Calculated properties

crystal	symmetry	case	functional	result
Ba3Ca2Bi2O2	P-4m2	on the lattice of Sr3Ca2Bi2O2	DFT-r2SCAN	theoretical band-gap energy 0.6 eV
CsIF₆	R3̄	+1% biaxial strain in the (10-10) plane	PET-MAD-S 1.6 (machine-learned potential)	mean atomic volume 19 Å³/atom
BaCaS2O8	R-3	-	HSE06+BSE	binding energy E_bind of the lowest momentum-direct exciton 1.067 eV; real part of the complex refractive index at 589 nm with excitonic effects 1.704
Cd₅ZnS₄Te₂	P3m1	-	DFT-r2SCAN	mean atomic volume 27 Å³/atom
IrSiGe	Pmn2₁	-	PET-OMat-S (machine-learned potential)	formation energy -0.3 eV atom⁻¹
YSc4AlN6	P-3m1	-	DFT-r2SCAN	formation energy -2.0 eV atom⁻¹
Ni2AuAg3	P4/mmm	-	DFT-PBEsol	formation energy 0.2 eV atom⁻¹
Ag₂SiSe₃	P2₁/c	-3.6% uniaxial strain along [010], other dimensions held	PET-OMat-S (machine-learned potential)	lowest optical phonon frequency at Γ (imaginary shown as negative) 18.34 cm^-1
SnPb₃O₆	R3	-	SevenNet-0 (machine-learned potential)	bulk modulus B 32 GPa
K2NaOI	P4/mmm	-	BLYP	mean atomic volume 30 Å³/atom
Nb7Au	P4/mmm	at 4 GPa	DFT-r2SCAN	electronic density of states near the Fermi level (within about 0.2 eV) 0.834 states/eV per atom
ScRh₂NiB	P4/mmm	-3% biaxial strain in the (110) plane	DFT-PBEsol	electronic density of states near the Fermi level (within about 0.2 eV) 0.059 states/eV per atom; energy relative to the unstrained structure 26.21 meV per atom; average in-plane stress (tensile positive) -11.16 GPa